DFT results

We ran PBE on Ga6NP5 in C222 (-1.2% biaxial strain in the (001) plane) and found that its longest P–X distance (X = first-shell neighbor) is 2.395 Å and its lattice strain Δd/d0 of the (001) planes is 1.016 %.

We ran PBE on α-tungsten diphosphide (-0.5% biaxial strain in the (001) plane) and found that its longest P–X distance (X = first-shell neighbor) is 2.776 Å and its lattice strain Δd/d0 of the (001) planes is 0.324 %.

When orthorhombic Au2P2Si in Cmcm (at 1.5 GPa) is calculated with r2SCAN, the longest P–X distance (X = first-shell neighbor) is 2.314 Å and the dilatation ΔV/V is -1.591 %.

When orthorhombic AlAs2Ga2P in Imm2 (+2.4% uniaxial strain along [001]) is calculated with PBE, the longest P–X distance (X = first-shell neighbor) is 2.412 Å and the average transverse strain is -0.698 %.

When Zn2Sn2P3As in C2 (-1% biaxial strain in the (010) plane) is calculated with PBEsol, the longest P–X distance (X = first-shell neighbor) is 2.522 Å and the lattice strain Δd/d0 of the (010) planes is 1.023 %.

We ran PBEsol on orthorhombic Al3As2P in Cmc21 (+3% uniaxial strain along [010]) and found that its longest P–X distance (X = first-shell neighbor) is 2.399 Å and its average transverse strain is -0.747 %.

We ran PBE on orthorhombic Al2As2InP in Imm2 (-1.2% biaxial strain in the (010) plane) and found that its longest P–X distance (X = first-shell neighbor) is 2.554 Å and its lattice strain Δd/d0 of the (010) planes is 0.772 %.

When monoclinic ordered In0.75Ga0.25P0.75Sb0.25 in Pm (-0.5% uniaxial strain along [010]) is calculated with PBEsol, the longest P–X distance (X = first-shell neighbor) is 2.647 Å and the average transverse strain is 0.134 %.

We ran PBEsol on orthorhombic As2Ga3P in Pmm2 and found that its longest P–X distance (X = first-shell neighbor) is 2.381 Å.

We ran PBEsol on CuInPCl in I212121 and found that its longest P–X distance (X = first-shell neighbor) is 2.469 Å.

When monoclinic As2I3P5 in Cm (at 6 GPa) is calculated with PBE+D3(BJ), the longest P–X distance (X = first-shell neighbor) is 2.456 Å and the dilatation ΔV/V is -18.73 %.

We ran PBE on orthorhombic ordered InP0.25As0.75 in Pmm2 (+1.2% biaxial strain in the (001) plane) and found that its longest P–X distance (X = first-shell neighbor) is 2.621 Å and its lattice strain Δd/d0 of the (001) planes is -1.379 %.